{"compound": "amorphous In-Ga-Zn-O (In:Ga:Zn = 3:2:1)", "system": "In atom (bonded to 5 O; to 6 O without the defect; 3.15 Å from the defect) at an O vacancy holding two H (charge +2; as one H on metal and a hydroxyl; the missing O was bonded to 2 In, 1 Ga and 1 Zn; nearest metals Zn at 1.8 Å, Ga at 1.9 Å, In at 2.8 Å, In at 2.8 Å and In at 3.2 Å)", "method": "DFT (r2SCAN)", "remark": "such values missed their lab check, which had only other elements; a learned potential made the glass", "nuclear quadrupole interaction constant C_Q(¹¹⁵In) [MHz]": 330, "EFG asymmetry parameter η": 0.64}
{"compound": "gaseous SH(OiPr)", "system": "name: hydrido(isopropoxo)sulfur", "method": "G0W0@ωB97X-D3(BJ)//ωB97X-D3(BJ)", "BE of occupied level 1 (levels counted from the highest, degeneracies grouped) [eV]": 9.4, "BE of occupied level 2 (levels counted from the highest, degeneracies grouped) [eV]": 10.7, "BE of occupied level 3 (levels counted from the highest, degeneracies grouped) [eV]": 12.2, "BE of occupied level 4 (levels counted from the highest, degeneracies grouped) [eV]": 12.8, "BE of occupied level 5 (levels counted from the highest, degeneracies grouped) [eV]": 13.4, "BE of occupied level 6 (levels counted from the highest, degeneracies grouped) [eV]": 13.9}
{"compound": "reaction Co(iPr-amd)2* → Co(CH3CH(CH2)NC(CH3)NCH(CH3)CH3)(iPr-amd)* + H* on Co/Si-terminated CoSi(100) precovered with 3.8 I per nm²", "system": "1.56 nm² cell, iPr-amd: N,N'-diisopropylacetamidinate", "method": "RPBE//rev-vdW-DF2", "remark": "the barrier may be too high, as the path starts above the reactants' lowest state; the search may have missed a lower arrangement of the layer; may be bound too weakly, as this method favours another spin; the reactant is unbound in this method, so this means little", "activation energy from the adsorbed reactant [eV]": 1.54}
{"compound": "wurtzite GaN", "space_group": "#186", "system": "Mn–Sc defect pair (MnGa–ScGa), charge 0, spin 2, about Cs symmetry, nucleus: Mn with 4 N at 1.92 to 2.04 Å, part of the defect and with the most spin", "method": "PBEsol on HSE06 geometries", "remark": "transition-metal guests' couplings missed their lab check; the orbital term is left out, and may be large", "⁵⁵Mn isotropic hyperfine coupling constant [MHz]": -84.5, "⁵⁵Mn anisotropic hyperfine coupling b (A∥ = a + 2b) [MHz]": 18.5}
{"compound": "shorted metal-ferroelectric-metal structure of Pca2_1 HfO2(001) with Ir(110) as top and bottom electrodes", "system": "8 cation planes thick, fcc Ir strained to fit the film, abrupt single-domain model, polarization counted from cubic fluorite, polarized from bottom to top, with one O moved from the film's outermost layer into the electrode at the bottom interface, one per 79 Å², neutral cell", "method": "LDA on r2SCAN+rVV10 geometries", "remark": "the same calculation in r2SCAN+rVV10 missed its lab check", "energy cost of moving the O atom from the film into the electrode [eV]": 4.60}
{"compound": "Ge(100) 2×1 with each dimer OH-capped on one atom and H-capped on the other, the OH-capped atoms all on the same side of the row, and 1.6 Cl per nm² substituted for OH", "system": "removal of one surface atom as GeCl2(g), surface unit cell of 1.28 nm²", "method": "r2SCAN+rVV10", "remark": "not checked against measurements; an upper bound", "energy cost of removal at the easiest site found, with any ligands abstracted from the surface [eV]": 3.94}
{"compound": "amorphous HfO2 film on amorphous SiO2", "system": "O atom (bonded to 3 Hf at 2.06 to 2.11 Å; 3.9 Å from the defect's centre; 2.1 Å into the amorphous HfO2 from the interface) at interstitial H (charge +1; 5.8 Å into the amorphous HfO2 from the interface) in a stack", "method": "hybrid DFT (HSE06)", "remark": "one small model of the interface", "ground-state IAO charge of O [e]": -0.77}
{"compound": "Ge at the Cu(111)/TiN(111) coincidence interface with Ti-terminated TiN", "system": "solute coverage 1 atom per 0.66 nm², 4:3 coincidence cell, 30° rotation, TiN strained -2.4% and -2.4%", "method": "RPBE", "remark": "the same calculation in r2SCAN missed its lab check; an idealized interface, with no sites tried inside the TiN; the conductor would break within itself first", "Rice-Wang change in work of separation per solute atom, solute on the TiN fracture surface (negative if embrittling) [eV]": -0.37}
{"compound": "one H atom on free-standing graphene with a six-atom hole (one ring) whose 6 rim atoms each carry one H", "system": "position: landing site", "method": "r2SCAN+rVV10", "harmonic frequency of the adsorbate's highest mode (frozen substrate) [cm^-1]": 2837, "harmonic wavenumber ν̃ of the 2nd highest guest mode (rigid membrane) [cm^-1]": 1194, "harmonic wavenumber ν̃ of the 3rd highest guest mode (rigid sheet) [cm^-1]": 1108}
{"compound": "non-crystalline InGaZnO4 formed by cooling at 3 kelvin per picosecond", "system": "O atom (neighbours Ga at 1.80 Å (which has 4 O), Zn at 1.94 Å (4 O), Zn at 1.99 Å (5 O); 3.3 Å from the defect) at an O vacancy (charge 0; the missing O was bonded to 2 In, 1 Ga and 1 Zn; nearest metals Ga at 1.5 Å, Zn at 1.8 Å, In at 2.0 Å, In at 2.5 Å and Zn at 3.3 Å), convolved with a 1 eV broadening function, energies calibrated on the observed peak of ZnO", "method": "LAK with a full core hole on r2SCAN geometries", "remark": "such values missed their lab check; a learned potential made the glass", "leading-edge position of the O K-edge XAS at σ_abs = 0.25 Mb [eV]": 531.88, "O K-edge XAS intensity-weighted average energy (IWAE, 528–548 eV) [eV]": 538.71, "O K-edge XAS peak position (1st of 3 peaks) [eV]": 534.4, "O K-edge XAS peak position (peak 2 of 3) [eV]": 538.0, "photon energy at the 3rd of 3 O K-edge absorption maxima [eV]": 544.0}
{"compound": "amorphous In-Ga-Zn-O (In:Ga:Zn = 1:1:2)", "system": "O atom (bonded to 1 In, 1 Ga and 2 Zn; 2.45 Å from the defect) at two interstitial H from a split H2 (charge 0; as one H on metal and a hydroxyl; the metals nearest to either H are Zn at 1.6 Å, Zn at 2.5 Å, In at 2.6 Å, In at 2.6 Å and In at 2.8 Å)", "method": "HSE06 on r2SCAN geometries", "remark": "such values missed their lab check; a learned potential made the glass", "¹⁷O C_Q [MHz]": -2.69}
{"compound": "amorphous In2O3", "system": "reaction In-O + HBr → In-Br + H-O of one molecule with one In-O bond, at one 2.06 Å bond picked for a low transition state, with the attacked In bonded to 5 O, and the leaving O to 3 In at angles of 119° and 122° to the bond", "method": "r2SCAN+rVV10", "remark": "a learned potential made the glass; the molecule falls apart with no barrier; the attacked bond doesn't fully break", "theoretical supercell band gap at Γ in the product state [eV]": 0.73}